DFT results

compound & space group & system & method & remark & result \\
\hline
one Pt atom on free-standing monolayer 1H-MoS2 with one S vacancy in the upper face, at 4% biaxial tension & - & where it lands from above & r²SCAN+rVV10 & - & Bader charge of Pt -0.43 e; Hirshfeld moment of Pt 0.00 μB; net spin moment 0.0 μB; shortest Pt-Mo distance 2.62 Å \\
Pt interstitial in a-Ti38B25N37 & - & largest-void insertion with ionic relaxation, mean of the per-site values & DFT (r2SCAN) & a learned potential made the glass & Bader charge of Pt (at the easiest hop's saddle) -0.77 e; Bader volume of Pt (at the easiest hop's saddle) 21.4 Å³; magnetic moment of Pt (at the easiest hop's saddle) 0 μB; distance from Pt to its nearest atom (at the easiest hop's saddle) 2.08 Å \\
CuAl2 & I4/mcm & Pt migration by the vacancy mechanism, starting from Pt on Al's site and a vacancy of Al, whose lowest pair has Pt moved to Cu's site & DFT (r2SCAN) & - & Bader charge of Pt (in the lowest state) -3.17 e; magnetic moment of Pt (in the lowest state) 0 μB; relaxation volume (in the lowest state) -2.3 Å³; shortest Pt-Cu distance (in the lowest state) 2.46 Å; shortest Pt-Al distance (in the lowest state) 2.53 Å \\
bare Pt(111) & - & surface Pt atom (bonded to 9 Pt, and to Co of the adsorbate; level with the adsorbate-free surface's top heavy atom) beside the adsorbed product of the step CCTBA → CO* + C11H10Co2O5* (CCTBA dissociates at its Co-C bond), coverage 0.94 per nm² & r²SCAN on r²SCAN+rVV10 geometries & the program warned about the relaxation's electronic state; the product may have lower forms & Bader charge of Pt (ground state) -0.12 e; Bader charge of Pt (with the core hole, counting its charge) -0.06 e \\